Calculated properties

| Crystal | Space group | Case | Method | Average volume per atom [Å³/atom] |
|---|---|---|---|---|
| InGa5N6 | P3m1, #156 | (0001) in-plane biaxial strain of +0.5% | GFN1-xTB (tight binding) | 13.7 |